DFT results

crystal	case	theory	energy relative to the unstrained cell [meV/atom]	mean in-plane stress, positive in tension [N/m]
SnTiSe4	atomically thin sheet, +4% biaxial strain in its plane	PET-MAD-S 1.6 (machine-learned potential)	28.87	2.701